First-principles data

ScAl(BO3)2 [R-3] was studied in PET-OMAD, where its rise of pressure for each kelvin at fixed volume and 300 K by a learned potential equals 2.43 MPa/K.
Within DFT-r2SCAN, TaReO6 [R-3] is found to have a net magnetic moment of 0.00 μB per atom.
PtBr4 [P2/c] was studied in r²SCAN+rVV10, where its calculated band gap equals 1.01 eV.
Within DFT-PBE, MnHfTiO5 [Cmc21] is found to have a density of 5.79 g/cm³ and a cohesive energy of 6.66 eV/atom.
LuZr3C [Pm-3m] was studied in DFT-r2SCAN, where its net magnetic moment equals 0.00 μB per atom.
Ba2Ca3AuSb3 [P63cm] was studied in DFT-r2SCAN, where its density equals 5.21 g/cm³, its energy above competing phases equals 57 meV/atom and its cohesive energy equals 3.54 eV/atom.
NaFe2(PO4)2 [Pmma] was studied in r²SCAN+U, where its density equals 3.75 g/cm³, its energy above competing phases equals 52 meV/atom and its states at Fermi level equals 0.20 per eV per atom.
Hf2ON2 [P-3m1] was studied in DFT-r2SCAN, where its formation energy equals -2.33 eV per atom.